Simulation summary

Within r²SCAN, RhCu5Al6 (Cmmm) is found to have a permittivity at 633 nm (ε1) of -2.8 and a permittivity at 633 nm (ε2) of 29. ZnMnTi(PO4)3 (Cc) was studied in r²SCAN+U shifted to the HSE06 gap, where its refractive index at long wavelengths equals 1.81, its electronic permittivity equals 3.28, its refractive index at 589 nm equals 1.87, its birefringence at long wavelengths equals 0.046, its birefringence at 589 nm equals 0.048 and its Abbe number equals 15. Within r²SCAN, Y3Mg3N (Fd-3m) is found to have a nearest neighbours (Y–N) of 2.52 Å and a nearest neighbours (Mg–Mg) of 2.92 Å. Cu6Zn (R-3) was studied in r²SCAN, where its states at the Fermi level per eV per atom of its element (Cu 3d) equals 0.10 and its states at the Fermi level per eV per atom of its element (Zn 3d) equals 0.008. Within r²SCAN, Y2Co2Ga (Immm) is found to have a magnetisation of 0.29 T and a spin polarisation at Fermi level of 21 %. Within r²SCAN + spin-orbit coupling, C4H7ON (P-1) is found to have a valence spin splitting of 0.00 meV, a valence spin splitting coefficient α of 0.00 eV Å, a conduction spin splitting of 0.00 meV and a conduction spin splitting coefficient α of 0.00 eV Å. TiNiIrZn (I-4m2) was studied in r²SCAN, where its reflectance (450 nm) equals 54 %, its reflectance (550 nm) equals 55 %, its reflectance (633 nm) equals 55 % and its reflectance (650 nm) equals 55 %. Within r²SCAN, VCoB (Cmcm) is found to have a quadrupole coupling size (Co) of 14.4 MHz, a highest NQR line (Co) of 2.93 MHz, a field gradient Vzz (B) of 0.08 ×10²¹ V/m², a field gradient's asymmetry (B) of 0.10, a quadrupole coupling size (B) of 0.076 MHz and a highest NQR line (B) of 0.038 MHz. Within r²SCAN + spin-orbit coupling, ScBr4 (C2/m) is found to have a valence spin splitting of 0.00 meV, a valence spin splitting coefficient α of 0.00 eV Å, a conduction spin splitting of 0.00 meV and a conduction spin splitting coefficient α of 0.00 eV Å. Within r²SCAN+U, chromium antimonate (I4_1md) is found to have a mean electron mass of 0.39 m_e. thallium uranate (I4/mmm) was studied in r²SCAN, where its volume equals 18.8 Å³/atom. Within r²SCAN, Fe3NiP8 (P2/m) is found to have a mean Bader basin volume (Fe) of 9.5 Å³, a mean Bader basin volume (Ni) of 10.0 Å³ and a mean Bader basin volume (P) of 14.5 Å³.